DFT results

Formula & Space group & Functional & avg. Bader vol. (Mg) [Å3] & avg. Bader vol. (Zn) [Å3] & avg. Bader vol. (Ga) [Å3] \\
\hline
MgZnGa5 & P4/mmm, no. 123 & r²SCAN & 6.2 & 15.8 & 20.8 \\